Formula & Symmetry & System & Theory & Remark & Result \\
\hline
low-density a-InGaZnO$_{4}$ (ρ = 5.24 g/cm³) & - & O atom (bonded to 2 Ga and 1 Zn; 2.94 Å from the defect) at an O vacancy holding one H (charge -1; as H on metal; the missing O was bonded to 2 Ga and 1 Zn; nearest metals Ga at 1.8 Å, Zn at 2.0 Å, Ga at 2.8 Å, Zn at 3.1 Å and Zn at 3.6 Å) & DFT-r2SCAN & such values missed their lab check; a learned potential made the glass; it may ionize in a larger cell; metals trap two of the electrons, and in HSE06 such forms are almost never as stable as charge +1 & ¹⁷O quadrupole coupling constant (C_Q) -5.01 MHz; quadrupolar asymmetry 0.77 \\
diamond cubic Si & Fd-3m & interstitial V, charge +2, 3 unpaired electrons, no free-carrier scattering & r²SCAN + T-matrix and Boltzmann transport & this method missed its lab check on dopants that give free carriers; leaves out scattering by the defect's spin or reorientation & lattice thermal conductivity κ$_{L}$ (300 K, 1e17 defects/cm³) 165 W m-1 K-1; 300 K lattice thermal conductivity at a defect density of 1E18 cm-3 163 W m-1 K-1; κ$_{lat}$(300 K) at a defect concentration of 1×10¹⁹ cm⁻³ 150 W m-1 K-1; lattice thermal conductivity (LTC) with 1 × 10^20 defects/cm^3 at T = 300 K 97.4 W m-1 K-1; phononic thermal conductivity at 300 K with 1 × 10²¹ defects per cubic centimetre 39.0 W m-1 K-1 \\